Relaxed structures from a DFT study of these cases:
- C on Si's site with added H near the interface of nitrided SiO2 on the polar faces of 4H-SiC
- C on Si's site near the interface of nitrided SiO2 on the polar faces of 4H-SiC

They can include metastable forms and reference structures, such as a clean host or a free molecule. Learned potentials proposed many of the starting structures, and made any amorphous part.

A periodic cell (C84H4N13O62Si121, charge +2, net moment 1 μB), relaxed in HSE06:
284
Lattice="11.0972 0 0 -0.4268 11.089 0 -0.4669 -0.38 26.8402" pbc="T T T"
C 7.989 0.698 0.568
C 2.034 2.06 0.73
C 3.291 7.293 0.712
C 0.207 7.944 0.702
C 10.131 2.937 0.821
C 6.34 6.516 0.769
C 1.216 5.058 0.886
N 8.376 8.785 0.916
N 5.408 9.564 0.896
N 10.546 10.968 0.923
N 5.009 1.375 0.953
N 7.098 3.605 0.998
N 4.197 4.282 1
N 9.25 5.823 1.036
N 2.453 10.247 0.966
Si 9.732 1.131 1.327
Si 5.03 7.853 1.306
Si 10.048 9.286 1.314
Si 7.105 10.005 1.276
Si 1.58 0.322 1.375
Si 6.684 1.9 1.372
Si 3.763 2.587 1.382
Si 0.768 3.33 1.441
Si 2.949 5.515 1.442
Si 8.049 7.076 1.423
Si 1.994 8.549 1.35
Si 4.142 10.756 1.385
Si 8.777 4.134 1.452
Si 5.845 4.776 1.454
Si -0.159 6.248 1.487
C 9.686 1.13 3.232
C 4.996 7.771 3.221
C 1.994 8.495 3.248
C 10.128 9.237 3.228
C 7.131 10.026 3.207
C 1.581 0.377 3.267
C 6.713 1.853 3.264
C 3.716 2.589 3.279
C 0.749 3.331 3.31
C 8.833 4.085 3.32
C 5.859 4.827 3.322
C 2.885 5.563 3.312
C -0.118 6.285 3.338
C 7.98 7.055 3.3
C 4.145 10.731 3.272
Si 6.28 0.137 3.891
Si 3.29 0.867 3.901
Si 0.303 1.601 3.892
Si 8.41 2.349 3.9
Si 5.431 3.087 3.907
Si 2.457 3.828 3.92
Si 10.55 4.557 3.929
Si 7.56 5.327 3.932
Si 4.586 6.061 3.915
Si 1.593 6.785 3.916
Si 9.691 7.536 3.914
Si 6.701 8.296 3.873
Si 3.712 9.003 3.874
Si 0.724 9.737 3.88
Si 8.84 10.484 3.855
C 6.28 0.133 5.798
C 3.294 0.87 5.799
C 0.303 1.603 5.788
C 8.416 2.346 5.797
C 5.438 3.09 5.799
C 2.451 3.832 5.809
C 10.55 4.565 5.811
C 7.561 5.323 5.817
C 4.583 6.061 5.807
C 1.59 6.788 5.809
C 9.689 7.535 5.804
C 6.697 8.28 5.787
C 3.713 9.001 5.786
C 0.729 9.733 5.782
C 8.838 10.476 5.766
Si 1.585 0.366 6.393
Si 9.693 1.105 6.391
Si 6.711 1.855 6.416
Si 3.734 2.598 6.404
Si 0.738 3.332 6.401
Si 8.835 4.079 6.403
Si 5.856 4.821 6.418
Si 2.879 5.562 6.412
Si -0.127 6.299 6.401
Si 7.981 7.049 6.419
Si 4.995 7.782 6.419
Si 2.01 8.511 6.415
Si 10.12 9.255 6.405
Si 7.133 9.994 6.409
Si 4.145 10.725 6.411
C 1.589 0.363 8.284
C 9.694 1.097 8.28
C 6.711 1.857 8.315
C 3.741 2.602 8.288
C 0.736 3.335 8.291
C 8.829 4.082 8.285
C 5.852 4.819 8.315
C 2.88 5.564 8.302
C -0.134 6.303 8.286
C 7.984 7.045 8.326
C 4.992 7.777 8.323
C 2.006 8.511 8.323
C 10.124 9.257 8.309
C 7.135 9.989 8.317
C 4.145 10.722 8.32
Si -0.111 -0.111 8.923
Si 7.992 0.624 8.931
Si 5.001 1.363 8.931
Si 2.042 2.083 8.863
Si 10.095 2.83 8.855
Si 7.132 3.587 8.928
Si 4.149 4.325 8.932
Si 1.164 5.091 8.87
Si 9.267 5.797 8.918
Si 6.272 6.544 8.935
Si 3.284 7.284 8.949
Si 0.293 8.015 8.924
Si 8.425 8.771 8.942
Si 5.429 9.493 8.945
Si 2.435 10.233 8.941
C 2.055 2.083 10.723
C 10.087 2.822 10.714
C 1.164 5.104 10.742
C -0.097 -0.107 10.844
C 7.996 0.626 10.84
C 4.994 1.362 10.837
C 7.136 3.591 10.833
C 9.267 5.788 10.834
C 6.269 6.545 10.841
C 0.28 7.996 10.841
C 4.15 4.332 10.85
C 3.264 7.283 10.885
C 8.445 8.776 10.864
C 5.429 9.482 10.861
C 2.426 10.227 10.87
Si 0.733 3.327 11.119
Si 9.718 1.129 11.427
Si 6.703 1.864 11.433
Si 3.71 2.602 11.443
Si 8.864 4.046 11.422
Si -0.128 6.259 11.448
Si 7.986 7.039 11.414
Si 1.601 0.415 11.462
Si 5.865 4.819 11.461
Si 2.844 5.537 11.451
Si 4.982 7.755 11.48
Si 1.95 8.509 11.461
Si 10.169 9.266 11.469
Si 7.142 9.995 11.459
Si 4.148 10.723 11.45
C 0.731 3.352 12.849
C 9.752 1.146 13.341
C 6.687 1.867 13.31
C 7.975 7.044 13.284
C 1.663 0.648 13.362
C 3.706 2.631 13.363
C 8.898 4.026 13.351
C 5.901 4.828 13.392
C 2.826 5.496 13.406
C 4.923 7.725 13.412
C 1.798 8.511 13.421
C 7.172 9.988 13.36
C 4.143 10.698 13.355
C -0.155 6.22 13.453
C 10.317 9.254 13.454
Si 0.351 1.866 13.882
Si 8.409 2.329 13.923
Si 2.209 3.718 13.865
Si -0.391 4.358 13.886
Si 7.653 5.303 13.904
Si 9.64 7.511 13.937
Si 3.64 9 13.922
Si 6.283 0.144 13.955
Si 3.37 0.903 13.999
Si 5.435 3.12 13.99
Si 4.553 5.952 14.033
Si 1.543 6.67 13.983
Si 6.683 8.259 13.969
Si 8.881 10.538 13.993
C 0.574 9.118 14.113
C 0.733 3.313 15.172
H 6.684 8.222 15.449
O 7.917 5.411 15.525
O 3.48 8.902 15.55
N 0.65 9.158 15.483
O 3.653 0.959 15.623
O 8.407 2.168 15.56
N 9.413 7.735 15.637
O 8.585 10.722 15.614
N 6.312 0.401 15.695
O 4.442 5.642 15.694
N 5.384 3.099 15.752
N 1.758 6.675 15.926
H 2.649 6.16 16.039
Si 7.932 0.747 16.207
Si 5.065 1.46 16.301
H 0.716 3.266 16.26
Si 2.123 8.453 16.258
Si 8.921 6.281 16.424
Si 10.371 8.749 16.611
Si 5.012 4.475 16.739
O 10.322 5.428 16.684
Si 0.531 6.197 17.25
O 0.051 7.696 17.57
O 6.115 5.208 17.674
O 9.936 9.769 17.747
O 7.906 0.878 17.776
O 3.924 3.934 17.844
O 8.22 6.761 17.757
O 2.398 8.69 17.775
O 4.879 1.52 17.907
Si 6.866 6.348 18.543
O 1.125 5.664 18.642
O 5.969 7.68 18.691
Si 4 2.593 18.783
O 0.274 0.715 18.855
O 2.502 2.043 19.008
Si 10.046 10.498 19.208
Si 7.619 0.349 19.273
O 5.99 10.344 19.294
Si 2.407 8.943 19.376
O 2.078 10.51 19.506
Si 1.693 0.823 19.648
Si 5.509 8.846 19.728
O 8.551 10.697 19.683
O 7.436 5.787 19.929
O 3.909 8.739 19.877
O 1.377 7.868 20.023
O 10.124 6.219 20.111
Si 0.655 6.4 20.084
O 7.479 1.683 20.153
O 4.656 2.793 20.226
O -0.356 9.857 20.552
O 8.943 3.872 20.843
Si 8.796 5.494 20.766
O 6.144 8.481 21.148
O 1.338 0.95 21.226
Si 7.948 2.685 21.349
O 1.19 5.71 21.424
Si 5.151 2.615 21.761
O 6.577 3.374 21.881
Si 0.195 10.706 21.86
O 7.587 10.429 22.128
O 5.46 1.079 22.18
O 8.569 6.102 22.225
O 8.676 1.825 22.509
Si 6.593 9.218 22.503
O 10.496 -0.007 22.805
O 4.011 3.134 22.757
O 1.28 9.945 22.783
Si 8.947 0.309 23.017
Si 1.3 5.79 23.041
O 5.331 9.828 23.29
O 7.354 8.155 23.396
O 1.855 4.37 23.521
Si 7.733 6.605 23.497
O 2.341 6.934 23.475
Si 5.289 0.252 23.565
O 6.402 5.709 23.687
O -0.094 6.108 23.769
O 3.725 0.239 23.868
Si 3.2 3.667 24.042
Si 2.042 10.378 24.161
O 8.572 -0.015 24.568
O 4.593 7.326 24.691
O 6.128 0.888 24.812
O 4.201 4.692 24.786
Si 5.297 5.872 24.844
O 8.643 6.556 24.807
Si 3.001 7.543 24.81
O 2.574 9.076 24.925
O 1.51 0.149 25.123
O 2.653 2.547 25.071
Si 10.119 6.05 25.125
O -0.042 2.18 25.23
O 8.286 2.345 25.365
Si 7.594 0.86 25.536
O 9.959 4.473 25.492
Si 1.433 1.666 25.691
Si 9.738 2.91 25.844
O 2.548 6.734 26.146
O 6.111 5.879 26.23
O -0.297 7.137 26.152
H 0.786 4.684 26.637

A periodic cell (C84H4N13O62Si121, charge +1), relaxed in HSE06:
284
Lattice="11.0972 0 0 -0.4268 11.089 0 -0.4669 -0.38 26.8402" pbc="T T T"
C 7.992 0.701 0.559
C 2.032 2.06 0.736
C 3.29 7.289 0.703
C 0.207 7.944 0.688
C 10.132 2.939 0.82
C 6.338 6.517 0.763
N 5.009 1.379 0.949
C 1.218 5.059 0.887
N 8.375 8.787 0.909
N 5.407 9.567 0.891
N 10.547 10.971 0.92
N 7.097 3.61 0.995
N 4.196 4.285 0.999
N 9.25 5.824 1.029
N 2.453 10.25 0.965
Si 9.732 1.134 1.324
Si 5.028 7.855 1.298
Si 1.994 8.55 1.34
Si 10.048 9.287 1.307
Si 7.105 10.009 1.269
Si 1.58 0.324 1.376
Si 6.684 1.904 1.365
Si 3.762 2.59 1.381
Si 0.768 3.333 1.442
Si 8.777 4.137 1.447
Si 2.948 5.517 1.443
Si 8.047 7.077 1.416
Si 4.142 10.759 1.38
Si 5.844 4.779 1.453
Si -0.159 6.25 1.48
C 9.685 1.136 3.227
C 4.994 7.776 3.214
C 1.994 8.498 3.24
C 10.127 9.24 3.221
C 7.13 10.032 3.199
C 1.58 0.381 3.265
C 6.712 1.86 3.257
C 3.715 2.595 3.277
C 0.748 3.337 3.309
C 8.832 4.091 3.315
C 5.857 4.832 3.32
C 2.884 5.567 3.311
C -0.119 6.29 3.332
C 7.978 7.06 3.292
C 4.144 10.736 3.267
Si 8.839 10.489 3.849
Si 6.279 0.144 3.885
Si 3.289 0.873 3.898
Si 0.301 1.608 3.89
Si 8.408 2.356 3.895
Si 5.429 3.093 3.907
Si 2.456 3.833 3.922
Si 10.548 4.563 3.928
Si 7.557 5.333 3.93
Si 4.584 6.067 3.916
Si 1.592 6.789 3.913
Si 9.689 7.54 3.909
Si 6.699 8.302 3.867
Si 3.711 9.008 3.869
Si 0.724 9.74 3.875
C 6.28 0.144 5.787
C 3.293 0.879 5.794
C 0.3 1.613 5.782
C 8.412 2.357 5.789
C 5.434 3.1 5.798
C 2.448 3.841 5.808
C 10.548 4.573 5.809
C 7.556 5.331 5.814
C 4.58 6.07 5.806
C 1.587 6.794 5.805
C 9.686 7.54 5.798
C 6.694 8.288 5.78
C 3.713 9.009 5.779
C 0.728 9.739 5.775
C 8.837 10.484 5.757
Si 1.583 0.376 6.384
Si 9.688 1.116 6.384
Si 6.708 1.867 6.413
Si 3.73 2.608 6.409
Si 0.736 3.341 6.404
Si 8.832 4.09 6.404
Si 5.851 4.831 6.425
Si 2.876 5.57 6.417
Si -0.129 6.307 6.404
Si 7.977 7.056 6.418
Si 4.994 7.79 6.42
Si 2.009 8.517 6.411
Si 10.117 9.262 6.398
Si 7.13 10.004 6.402
Si 4.146 10.735 6.404
C 1.585 0.372 8.268
C 9.687 1.114 8.266
C 6.706 1.873 8.307
C 3.734 2.615 8.293
C 0.735 3.345 8.291
C 8.824 4.098 8.28
C 5.845 4.833 8.321
C 2.876 5.574 8.305
C -0.135 6.312 8.285
C 7.979 7.055 8.319
C 4.99 7.787 8.321
C 2.007 8.518 8.314
C 10.12 9.266 8.297
C 7.13 10.002 8.304
C 4.148 10.736 8.305
Si -0.121 -0.096 8.899
Si 7.984 0.639 8.924
Si 4.998 1.377 8.93
Si 2.035 2.087 8.867
Si 10.09 2.847 8.854
Si 7.128 3.604 8.932
Si 1.162 5.103 8.886
Si 9.264 5.813 8.927
Si 0.292 8.024 8.922
Si 8.416 8.782 8.93
Si 5.426 9.504 8.943
Si 2.439 10.245 8.918
Si 4.141 4.338 8.952
Si 6.271 6.558 8.951
Si 3.285 7.292 8.956
C 2.043 2.074 10.736
C 10.081 2.845 10.706
C -0.114 -0.088 10.807
C 7.987 0.645 10.823
C 4.991 1.38 10.829
C 7.132 3.613 10.83
C 1.16 5.113 10.754
C 9.267 5.812 10.834
C 0.28 8.018 10.836
C 8.428 8.793 10.84
C 2.437 10.242 10.827
C 4.135 4.344 10.871
C 6.272 6.564 10.857
C 3.268 7.292 10.887
C 5.425 9.496 10.851
Si 0.726 3.338 11.132
Si 1.589 0.387 11.406
Si 9.702 1.157 11.412
Si 6.698 1.888 11.431
Si 8.86 4.073 11.429
Si 7.995 7.064 11.442
Si 1.968 8.532 11.432
Si 10.142 9.289 11.413
Si 4.153 10.74 11.443
Si 3.698 2.607 11.457
Si 5.858 4.837 11.483
Si 2.83 5.558 11.503
Si -0.127 6.275 11.479
Si 4.981 7.772 11.508
Si 7.134 10.015 11.454
C 0.739 3.294 12.859
C 9.721 1.186 13.31
C 6.68 1.897 13.3
C 8.897 4.058 13.348
C 8.03 7.111 13.309
C 7.172 10.018 13.344
C 4.165 10.724 13.335
C 3.646 2.592 13.369
C 5.891 4.852 13.399
C 2.788 5.557 13.448
C -0.137 6.237 13.436
C 4.92 7.758 13.435
C 1.788 8.699 13.378
C 10.358 9.386 13.401
C 1.549 0.195 13.458
C 0.723 9.795 13.542
Si 6.291 0.172 13.938
Si 0.345 1.785 13.86
Si 8.397 2.37 13.919
Si 2.193 3.738 13.889
Si -0.382 4.349 13.892
Si 7.671 5.358 13.913
Si 3.622 9.05 13.934
Si 3.326 0.833 13.99
Si 5.407 3.129 13.989
Si 9.751 7.616 13.973
Si 6.696 8.292 13.979
Si 8.884 10.585 13.954
Si 4.53 5.981 14.072
Si 1.497 6.8 14.102
C 0.73 3.243 15.172
O 7.96 5.476 15.519
H 6.714 8.284 15.458
O 3.41 8.975 15.549
O 3.635 0.932 15.612
O 8.393 2.191 15.555
O 8.605 10.763 15.581
N 6.318 0.409 15.675
N 5.354 3.094 15.741
O 4.512 5.66 15.703
N 9.569 7.799 15.686
N 1.537 6.88 15.875
Si 7.94 0.755 16.193
Si 5.058 1.451 16.277
H 0.707 3.204 16.26
N 0.767 9.492 16.276
Si 9.002 6.322 16.416
Si 2.145 8.437 16.407
H 0.897 10.481 16.447
Si 4.998 4.482 16.74
O 10.358 5.411 16.652
Si 10.435 8.731 16.876
Si 0.576 6.224 17.212
O 6.118 5.17 17.695
O 8.221 6.764 17.724
O 7.925 0.848 17.768
O 3.917 3.897 17.837
O 4.919 1.495 17.889
O -0.076 7.57 17.85
O 2.726 8.234 17.88
O 9.614 9.594 17.961
Si 6.885 6.333 18.517
O 1.16 5.591 18.605
Si 3.99 2.543 18.744
O 5.977 7.659 18.703
O 0.325 0.524 18.766
O 2.524 1.889 18.891
Si 7.624 0.403 19.286
O 2.098 10.317 19.317
O 6.081 10.312 19.332
Si 9.984 10.446 19.284
Si 2.53 8.76 19.39
Si 1.756 0.638 19.527
Si 5.581 8.816 19.769
O 9.034 -0.105 19.851
O 7.461 5.78 19.907
Si 0.693 6.317 20.038
O 7.345 1.752 20.117
O 10.158 6.155 20.139
O 1.462 7.77 20.105
O 3.995 8.758 20.054
O 4.57 2.751 20.222
O -0.4 9.789 20.611
Si 8.805 5.487 20.762
O 8.904 3.861 20.876
O 1.459 0.806 21.117
O 6.287 8.428 21.156
Si 7.869 2.699 21.339
O 1.202 5.606 21.405
Si 5.092 2.598 21.744
Si 0.216 10.681 21.848
O 6.5 3.388 21.881
O 5.427 1.069 22.174
O 8.554 6.118 22.216
O 7.671 10.368 22.18
O 8.576 1.815 22.496
Si 6.647 9.183 22.523
O 3.952 3.107 22.748
O 10.55 0.139 22.765
O 1.25 9.918 22.827
Si 8.981 0.334 23.007
Si 1.29 5.756 23.009
O 5.35 9.81 23.241
Si 5.295 0.223 23.546
Si 7.73 6.579 23.506
O 2.335 6.9 23.456
O 7.336 8.129 23.485
O 1.823 4.355 23.576
O 6.402 5.675 23.689
O -0.1 6.108 23.743
O 3.739 0.187 23.894
Si 3.18 3.647 24.049
Si 2.039 10.346 24.183
O 8.64 0.018 24.575
O 4.581 7.298 24.676
O 6.155 0.851 24.787
O 4.202 4.661 24.782
Si 5.291 5.848 24.836
O 8.642 6.501 24.816
Si 2.988 7.504 24.795
O 2.555 9.033 24.942
O 2.656 2.52 25.083
Si 10.133 6.038 25.108
O 1.521 0.126 25.154
O -0.045 2.153 25.236
O 8.282 2.363 25.369
Si 7.614 0.862 25.52
O 10 4.462 25.493
Si 1.432 1.648 25.699
Si 9.745 2.905 25.842
O 2.55 6.697 26.142
O -0.294 7.136 26.138
O 6.102 5.87 26.226
H 0.793 4.684 26.638

A periodic cell (C84H4N13O62Si121, net moment 1 μB), relaxed in HSE06:
284
Lattice="11.0972 0 0 -0.4268 11.089 0 -0.4669 -0.38 26.8402" pbc="T T T"
C 7.992 0.703 0.558
C 2.033 2.062 0.735
C 3.29 7.29 0.703
C 0.206 7.946 0.689
C 10.132 2.94 0.82
C 6.337 6.519 0.763
N 5.009 1.38 0.946
C 1.218 5.061 0.885
N 8.375 8.789 0.907
N 5.407 9.568 0.889
N 10.547 10.972 0.918
N 7.097 3.612 0.992
N 4.196 4.287 0.996
N 9.25 5.826 1.026
N 2.453 10.252 0.963
Si 9.733 1.135 1.326
Si 5.027 7.856 1.302
Si 1.994 8.551 1.343
Si 10.048 9.289 1.31
Si 7.105 10.01 1.272
Si 1.58 0.325 1.379
Si 6.685 1.906 1.367
Si 3.763 2.592 1.384
Si 0.768 3.334 1.444
Si 8.777 4.139 1.449
Si 2.948 5.519 1.445
Si 8.047 7.079 1.418
Si 4.142 10.761 1.383
Si 5.844 4.781 1.455
Si -0.159 6.251 1.482
C 9.685 1.138 3.226
C 4.994 7.778 3.213
C 1.994 8.5 3.238
C 10.127 9.242 3.22
C 7.13 10.034 3.197
C 1.58 0.383 3.264
C 6.712 1.861 3.255
C 3.715 2.596 3.275
C 0.748 3.338 3.307
C 8.832 4.093 3.313
C 5.857 4.834 3.318
C 2.885 5.569 3.31
C -0.119 6.292 3.33
C 7.978 7.061 3.29
C 4.144 10.738 3.265
Si 6.279 0.146 3.888
Si 3.289 0.875 3.902
Si 0.301 1.609 3.893
Si 8.408 2.358 3.899
Si 5.429 3.095 3.91
Si 2.456 3.835 3.924
Si 10.548 4.566 3.931
Si 7.557 5.334 3.933
Si 4.585 6.069 3.919
Si 1.592 6.791 3.917
Si 9.689 7.542 3.913
Si 6.699 8.303 3.871
Si 3.711 9.01 3.873
Si 0.723 9.742 3.88
Si 8.839 10.491 3.853
C 6.279 0.146 5.785
C 3.293 0.881 5.792
C 0.301 1.615 5.781
C 8.412 2.359 5.788
C 5.434 3.102 5.796
C 2.449 3.842 5.805
C 10.548 4.576 5.806
C 7.556 5.333 5.811
C 4.58 6.071 5.804
C 1.588 6.797 5.803
C 9.687 7.543 5.796
C 6.695 8.29 5.777
C 3.712 9.011 5.778
C 0.728 9.742 5.773
C 8.837 10.486 5.756
Si 1.583 0.377 6.392
Si 9.689 1.118 6.39
Si 6.708 1.868 6.418
Si 3.73 2.609 6.413
Si 0.736 3.343 6.408
Si 8.832 4.092 6.409
Si 5.852 4.833 6.429
Si 2.876 5.571 6.421
Si -0.129 6.31 6.41
Si 7.978 7.058 6.422
Si 4.995 7.792 6.424
Si 2.009 8.519 6.419
Si 10.118 9.265 6.406
Si 7.13 10.007 6.407
Si 4.145 10.737 6.411
C 1.586 0.375 8.267
C 9.688 1.116 8.265
C 6.706 1.874 8.307
C 3.736 2.617 8.288
C 0.735 3.348 8.287
C 8.825 4.101 8.28
C 5.846 4.835 8.319
C 2.877 5.574 8.3
C -0.135 6.317 8.284
C 7.979 7.056 8.315
C 4.992 7.789 8.317
C 2.007 8.52 8.312
C 10.12 9.27 8.295
C 7.129 10.005 8.3
C 4.146 10.738 8.305
Si -0.117 -0.094 8.915
Si 7.987 0.64 8.929
Si 4.997 1.378 8.935
Si 2.035 2.091 8.872
Si 10.091 2.849 8.859
Si 7.129 3.606 8.937
Si 1.161 5.107 8.89
Si 9.266 5.817 8.933
Si 0.292 8.03 8.937
Si 8.415 8.784 8.934
Si 5.424 9.506 8.948
Si 2.436 10.246 8.934
Si 4.141 4.34 8.954
Si 6.272 6.561 8.954
Si 3.286 7.293 8.96
C 2.044 2.08 10.725
C 10.083 2.849 10.706
C -0.111 -0.082 10.809
C 7.988 0.648 10.823
C 4.99 1.381 10.829
C 7.134 3.614 10.83
C 1.16 5.119 10.752
C 9.268 5.816 10.835
C 0.277 8.025 10.836
C 8.422 8.795 10.826
C 5.423 9.498 10.85
C 2.434 10.242 10.831
C 4.138 4.346 10.867
C 6.273 6.566 10.856
C 3.272 7.29 10.87
Si 0.733 3.341 11.133
Si 9.71 1.155 11.418
Si 6.698 1.887 11.433
Si 8.864 4.076 11.432
Si 7.997 7.073 11.443
Si 10.136 9.297 11.449
Si 4.143 10.738 11.449
Si 1.592 0.393 11.452
Si 3.693 2.609 11.455
Si 5.859 4.839 11.482
Si 2.832 5.564 11.499
Si -0.125 6.29 11.485
Si 4.975 7.773 11.507
Si 1.968 8.528 11.464
Si 7.135 10.013 11.453
C 0.741 3.306 12.858
C 9.728 1.185 13.316
C 6.682 1.897 13.301
C 8.901 4.061 13.348
C 8.028 7.113 13.312
C 7.165 10.019 13.341
C 4.155 10.723 13.341
C 1.561 0.242 13.42
C 3.651 2.601 13.366
C 5.895 4.852 13.396
C 2.793 5.559 13.443
C -0.134 6.252 13.441
C 4.921 7.758 13.436
C 1.818 8.662 13.362
C 10.315 9.379 13.372
C 0.724 9.8 13.496
Si 6.282 0.168 13.932
Si 0.366 1.789 13.859
Si 8.405 2.368 13.917
Si 2.197 3.749 13.885
Si -0.374 4.364 13.89
Si 7.674 5.362 13.91
Si 3.606 9.039 13.943
Si 8.891 10.568 13.949
Si 3.307 0.842 13.982
Si 5.407 3.13 13.981
Si 9.749 7.641 13.978
Si 6.693 8.294 13.974
Si 4.531 5.984 14.064
Si 1.512 6.822 14.097
C 0.733 3.264 15.169
O 7.958 5.473 15.52
H 6.714 8.286 15.454
O 3.632 0.941 15.61
O 8.389 2.193 15.556
O 3.42 8.989 15.57
O 8.601 10.76 15.581
N 6.316 0.408 15.673
N 5.356 3.093 15.738
O 4.519 5.662 15.701
N 9.572 7.788 15.703
N 1.549 6.867 15.885
Si 7.939 0.752 16.181
Si 5.056 1.449 16.266
H 0.712 3.234 16.257
H 0.891 10.476 16.331
Si 9.007 6.311 16.415
Si 2.156 8.429 16.414
N 0.78 9.475 16.354
Si 4.994 4.478 16.73
O 10.359 5.397 16.663
Si 10.441 8.718 16.892
Si 0.582 6.213 17.206
O 6.107 5.16 17.704
O 8.225 6.738 17.733
O 7.926 0.845 17.763
O 3.911 3.893 17.83
O 4.923 1.493 17.883
O -0.073 7.549 17.867
O 2.748 8.202 17.889
O 9.597 9.565 17.982
Si 6.883 6.321 18.514
O 1.16 5.576 18.61
Si 3.987 2.537 18.729
O 5.981 7.653 18.704
O 0.321 0.509 18.77
O 2.523 1.875 18.884
Si 7.625 0.4 19.275
O 2.103 10.303 19.323
O 6.083 10.307 19.334
Si 9.977 10.434 19.285
Si 2.537 8.745 19.385
Si 1.758 0.622 19.516
Si 5.582 8.81 19.765
O 9.033 -0.098 19.855
O 7.45 5.775 19.916
Si 0.69 6.314 20.027
O 7.337 1.747 20.114
O 10.152 6.152 20.144
O 1.465 7.763 20.113
O 3.999 8.752 20.064
O 4.56 2.745 20.215
O -0.409 9.784 20.621
Si 8.8 5.483 20.758
O 8.898 3.856 20.876
O 1.464 0.799 21.11
O 6.293 8.424 21.154
Si 7.861 2.694 21.331
O 1.194 5.603 21.402
Si 5.084 2.595 21.733
Si 0.215 10.682 21.844
O 6.492 3.384 21.875
O 5.42 1.067 22.171
O 8.552 6.108 22.218
O 7.683 10.358 22.184
O 8.566 1.811 22.493
Si 6.65 9.178 22.52
O 3.948 3.105 22.743
O 10.555 0.151 22.765
O 1.246 9.919 22.83
Si 8.984 0.334 23.006
Si 1.283 5.755 23.003
O 5.356 9.811 23.238
Si 5.297 0.222 23.543
Si 7.728 6.572 23.505
O 2.328 6.899 23.454
O 7.331 8.121 23.486
O 1.819 4.355 23.574
O 6.4 5.668 23.691
O -0.103 6.108 23.744
O 3.742 0.182 23.897
Si 3.176 3.646 24.043
Si 2.038 10.346 24.183
O 8.643 0.02 24.575
O 4.577 7.295 24.665
O 6.158 0.852 24.782
O 4.199 4.659 24.777
Si 5.287 5.846 24.834
O 8.639 6.497 24.816
Si 2.984 7.502 24.792
O 2.552 9.031 24.939
O 2.654 2.519 25.077
Si 10.132 6.038 25.11
O 1.522 0.126 25.154
O -0.045 2.152 25.235
O 8.283 2.364 25.366
Si 7.616 0.862 25.52
O 10.001 4.46 25.491
Si 1.432 1.648 25.702
Si 9.745 2.905 25.844
O 2.552 6.697 26.14
O -0.296 7.138 26.136
O 6.095 5.874 26.224
H 0.794 4.686 26.637
